## HfTi2N2O in I4mm
DFT (PBEsol) results
remark: without LO-TO splitting
highest optical phonon frequency at Γ: 651 1/cm